DFT results

Compound & Symmetry & Functional & Remark & Result \\
\hline
Cs4Hg3F10 & I4/mmm & DFT (r2SCAN) & - & nearest neighbours (Hg–F) 2.25 Å; nearest neighbours (Cs–F) 2.94 Å \\
monoclinic AgZn$_{2}$Te$_{3}$ & Cc, no. 9 & r2SCAN+rVV10 & - & field gradient Vzz (Ag) 3.37 ×10²¹ V/m²; field gradient's asymmetry (Ag) 0.14 \\
Sc2Ni4Zn5 & Fmmm & DFT (r2SCAN) & - & mean Bader basin volume (Sc) 11.9 Å³; mean Bader basin volume (Ni) 15.6 Å³; mean Bader basin volume (Zn) 15.0 Å³ \\
C11H18BNO5 & P21 & hybrid DFT (HSE06) & - & calculated band gap 5.00 eV \\
monoclinic In$_{6}$Ga$_{2}$Sn & C2/m, no. 12 & DFT (r2SCAN) & elastically unstable & elastic constant (C44) 1.8 GPa; elastic constant (C55) 6.9 GPa; elastic constant (C66) -0.5 GPa; elastic constant (C15) -0.5 GPa; elastic constant (C25) 5.8 GPa; elastic constant (C35) 1.7 GPa \\
CeNiScSe3 & Cmcm & DFT (r2SCAN) & - & field gradient Vzz (Ni) 1.62 ×10²¹ V/m²; field gradient's asymmetry (Ni) 0.14; quadrupole coupling size (Ni) 6.35 MHz; highest NQR line (Ni) 3.18 MHz; field gradient Vzz (Sc) -1.36 ×10²¹ V/m²; field gradient's asymmetry (Sc) 0.58 \\
Cs3Rb3CaCl8 & R-3m & r2SCAN+rVV10 shifted to the HSE06 gap & - & refractive index at 589 nm (across c) 1.55; refractive index at 589 nm (along c) 1.56 \\
monoclinic Cs$_{2}$InTiBr$_{6}$ & C2/m, no. 12 & hybrid DFT (HSE06) & - & calculated least direct gap 2.15 eV \\
trigonal tungsten hexaiodide & P-31m, no. 162 & r2SCAN+rVV10 & - & nearest neighbours (W–I) 2.69 Å \\
monoclinic LiY$_{5}$S$_{6}$ & C2/m, no. 12 & hybrid DFT (HSE06) & - & calculated band gap 0.00 eV \\
trigonal BaNiIO$_{6}$ & P312, no. 149 & DFT (r2SCAN) & - & sizes of spin moments (with spin-orbit coupling, Ni) 0.86 μB; net spin moment (with spin-orbit coupling) 1.00 μB per formula unit \\
BaSnV2O8 & P-3 & r2SCAN shifted to the HSE06 gap & - & refractive index at 589 nm (across c) 1.93; refractive index at 589 nm (along c) 2.00 \\